DFT results

crystal; system; theory; remark; ⁷¹Ga QCC (C_Q) [MHz]
amorphous Ga-Zn oxide (Ga:Zn = 5:1); Ga atom (bonded to 5 O at 1.83 to 2.08 Å), defect-free, quenched sample 3; r2SCAN with semicore states; "such values missed their lab check; a learned potential made the glass"; 25.1